Computed values

Formula, Case, Theory, Remark, Result
gaseous AsH(iPr), name: hydrido(isopropyl)arsenic, binary-encounter-Bethe (BEB) theory on G0W0 levels//ωB97X-D3(BJ), this method missed its lab check, peak electron-impact TICS 13.6 Å²
gaseous Co(NH2)(cod), "name: amido(1,5-cyclooctadiene)cobalt", binary-encounter-Bethe (BEB) theory on G0W0 levels//ωB97X-D3(BJ), not checked against measurements, peak electron-impact TICS 28.9 Å²; incident electron energy at maximum ionization cross section 78 eV
gaseous SiMe2(NHSiMe3), name: dimethyl(trimethylsilylamido)silicon, binary-encounter-Bethe (BEB) theory on Hartree-Fock orbitals with an ωB97M-V threshold, this method missed its lab check, peak electron-impact TICS 23.2 Å²
gaseous ZrPhCl3, name: trichloro(phenyl)zirconium, binary-encounter-Bethe (BEB) theory on G0W0 levels//ωB97X-D3(BJ), not checked against measurements, peak electron-impact TICS 28.3 Å²; incident electron energy at maximum ionization cross section 70 eV
gaseous MgI(NH2), name: amidoiodomagnesium, binary-encounter-Bethe (BEB) theory on G0W0 levels//ωB97X-D3(BJ), this method missed its lab check, peak electron-impact TICS 11.5 Å²
gaseous InMe(iBu), name: isobutyl(methyl)indium, binary-encounter-Bethe (BEB) theory on Hartree-Fock orbitals with an ωB97M-V threshold, this method missed its lab check, peak electron-impact TICS 18.3 Å²
gaseous 2-C5F8, name: octafluoro-2-pentyne, binary-encounter-Bethe (BEB) theory on G0W0 levels//ωB97X-D3(BJ), this method missed its lab check, peak electron-impact TICS 16.4 Å²
gaseous SiCl3(OH), name: trichloro(hydroxy)silane, binary-encounter-Bethe (BEB) theory on G0W0 levels//ωB97X-D3(BJ), this method missed its lab check, peak electron-impact TICS 14.1 Å²
gaseous S(OEt)2, name: diethoxosulfur, binary-encounter-Bethe (BEB) theory on G0W0 levels//ωB97X-D3(BJ), this method missed its lab check, peak electron-impact TICS 18.7 Å²
gaseous GeMe(SiH3), name: methyl(silyl)germanium, binary-encounter-Bethe (BEB) theory on Hartree-Fock orbitals with an ωB97M-V threshold, this method missed its lab check, peak electron-impact TICS 11.7 Å²
gaseous SbH2Et, name: ethyldihydridoantimony, binary-encounter-Bethe (BEB) theory on G0W0 levels//ωB97X-D3(BJ), this method missed its lab check, peak electron-impact TICS 11.9 Å²
gaseous TaO2I, name: iododioxotantalum, binary-encounter-Bethe (BEB) theory on G0W0 levels//ωB97X-D3(BJ), not checked against measurements, peak electron-impact TICS 12.9 Å²; incident electron energy at maximum ionization cross section 72 eV
gaseous Zn(OEt)2, name: diethoxozinc, binary-encounter-Bethe (BEB) theory on G0W0 levels//ωB97X-D3(BJ), this method missed its lab check, peak electron-impact TICS 17.8 Å²
gaseous GeMe3(OiPr), name: isopropoxytrimethylgermane, binary-encounter-Bethe (BEB) theory on Hartree-Fock orbitals with an ωB97M-V threshold, this method missed its lab check, peak electron-impact TICS 21.3 Å²
gaseous Hf(NMe2)2(OiPr), name: bis(dimethylamido)(isopropoxo)hafnium, binary-encounter-Bethe (BEB) theory on G0W0 levels//ωB97X-D3(BJ), not checked against measurements, peak electron-impact TICS 34.0 Å²; incident electron energy at maximum ionization cross section 72 eV
gaseous InMe3(NCMe), name: (acetonitrile)trimethylindium, binary-encounter-Bethe (BEB) theory on G0W0 levels//ωB97X-D3(BJ), this method missed its lab check, peak electron-impact TICS 22.0 Å²
gaseous PtMe3(NH2), name: amidotrimethylplatinum, binary-encounter-Bethe (BEB) theory on Hartree-Fock orbitals with an ωB97M-V threshold, not checked against measurements, peak electron-impact TICS 17.7 Å²; incident electron energy at maximum ionization cross section 76 eV
gaseous VPhCl3, name: trichloro(phenyl)vanadium, binary-encounter-Bethe (BEB) theory on G0W0 levels//ωB97X-D3(BJ), not checked against measurements, peak electron-impact TICS 27.4 Å²; incident electron energy at maximum ionization cross section 72 eV
gaseous MoO2(OEt), name: ethoxodioxomolybdenum, binary-encounter-Bethe (BEB) theory on G0W0 levels//ωB97X-D3(BJ), not checked against measurements, peak electron-impact TICS 15.1 Å²; incident electron energy at maximum ionization cross section 86 eV
gaseous N2H4, name: hydrazine, binary-encounter-Bethe (BEB) theory on G0W0 levels//ωB97X-D3(BJ), this method missed its lab check, peak electron-impact TICS 5.70 Å²
gaseous TeO2, name: tellurium dioxide, binary-encounter-Bethe (BEB) theory on Hartree-Fock orbitals with an ωB97M-V threshold, this method missed its lab check, peak electron-impact TICS 6.67 Å²
gaseous GeMe3(OtBu), name: (tert-butoxy)trimethylgermane, binary-encounter-Bethe (BEB) theory on Hartree-Fock orbitals with an ωB97M-V threshold, this method missed its lab check, peak electron-impact TICS 23.8 Å²
gaseous (CH2SiH2)2, "name: 1,3-disilacyclobutane", binary-encounter-Bethe (BEB) theory on G0W0 levels//ωB97X-D3(BJ), this method missed its lab check, peak electron-impact TICS 14.2 Å²
gaseous V(SH)2, name: bis(sulfanyl)vanadium, binary-encounter-Bethe (BEB) theory on G0W0 levels//ωB97X-D3(BJ), not checked against measurements, peak electron-impact TICS 12.9 Å²; incident electron energy at maximum ionization cross section 64 eV